First-principles data

When Ba₃HfZrO₇ (barium hafnium zirconium oxide) (Cmcm, No. 63) is calculated with HSE06 (remark: doubtful: it includes the strain energy of another functional's geometry), the energy of mixing from Ba3Hf2O7 and Ba3Zr2O7 in the I4/mmm structure is -0.117 meV/atom.